Simulation summary

* intermetallic Pt4Sn in C2/c, no. 15, neutral vacant platinum site (VPt) (11-fold site), Pt-rich case, periodic cell with 30 atoms: PET-OMAD-S (machine-learned potential) (remark: doubtful: it relaxed to a cell whose proportions differ from the given one's by over 8%) defect formation enthalpy ΔHf 1.06 eV
* HfZr3NbS10 (hafnium zirconium niobium sulfide) in P3m1, no. 156, selenium replacing sulfur (SeS) (site 7 of 10), substitution level 1/30: r2SCAN+D3(BJ) unit-cell parameter a 3.610 Å, unit cell dimension c 29.26 Å, mean distance between the dopant and its 3 nearest neighbours 2.655 Å, relative change in volume per atom 0.574 %
* YInSe2 (yttrium indium selenide) in R3m, no. 160: DFT-PBEsol polycrystalline shear modulus in the Voigt-Reuss-Hill approximation 21.14 GPa, Young's modulus (Voigt–Reuss–Hill average) 54.19 GPa, elastic constant C11 66.31 GPa, elastic constant C12 23.93 GPa, elastic constant C13 27.93 GPa, elastic constant C33 83.05 GPa
* InGa3AlP5 (indium gallium aluminum phosphide) in Cm, no. 8: PET-OMat-S (machine-learned potential) formation energy per atom -0.41 eV atom⁻¹
* Ti2Co3Si (titanium cobalt silicide) in P6_3/mmc, no. 194, hafnium replacing titanium (HfTi), substitution level 1/12: SevenNet-l3i5 (machine-learned potential) substitution energy E_sub -0.06 eV
* Ca5Ga2N4 (calcium gallium nitride) in Cmce, no. 64: WC (remark: doubtful: it includes the strain energy of another functional's geometry) formation energy per atom -1.07 eV atom⁻¹
* intermetallic AgCu2Sn4 in R-3m, no. 166, (10-11) face, 3.7 Å slab: DFT-PBEsol surface energy γ 0.62 J/m2
* GeIn2STe2 in I4mm, no. 107, (110) face, 11.8 Å slab: SG4 E_vac − EF 4.07 eV